Calculated properties

According to HSE, a cadmium-on-germanium substitution (Cd_Ge) in tetragonal germanium(IV) oxide (charge 0, spin 1, about D2h symmetry, nucleus: Ge with 6 O at 1.87 to 1.89 Å, 3.46 Å from the atom with the most spin, mean of 4 alike) (remark: the isotropic part lacks core polarization) has a germanium-73 hyperfine tensor eigenvalue closest to zero of 2.89 MHz, a principal HFCC A(⁷³Ge), intermediate in magnitude of 3.11 MHz and a largest-magnitude principal value of the ⁷³Ge hyperfine tensor of 3.13 MHz. According to HSE, substitutional cobalt (Co_Ge) in germanium (at the measured lattice, charge -1, spin 1, about C3v symmetry, nucleus: Ge with 4 Ge at 2.44 to 2.46 Å, 3.98 Å from the atom with the most spin, mean of 6 alike) (remark: sensitive to the k-mesh; the isotropic part lacks core polarization) has a germanium-73 hyperfine tensor eigenvalue closest to zero of -5.78 MHz, a principal HFCC A(⁷³Ge), intermediate in magnitude of -5.96 MHz and a largest-magnitude principal value of the ⁷³Ge hyperfine tensor of -6.91 MHz.